Calculated properties

bare m-HfO2(001) + 5.7 HBr(ads)/nm² in a rearranged geometry, surface unit cell of 1.05 nm² | r2SCAN+rVV10 (remark: a rebuilt layer, which a real surface needn't reach; from a provisional projection) | mean Br-Hf ICOHP (added Br bonded to 2 Hf) -2.53 eV | mean Br-Hf bond order ICOBI (added Br bonded to 2 Hf) 0.44